Q: What does PBE give for a nanosheet of Sc2Te3 (scandium(III) telluride) (uniaxial strain of -1% parallel to the shortest primitive vector) (remark: doubtful)?
A: The electron effective mass m* is 0.48 m₀.

Q: What does PBEsol give for Y3Si6N11 in P4bm (-2.25% (110) biaxial strain, out-of-plane dimension fixed)?
A: The electron effective mass m* is 1.92 m₀.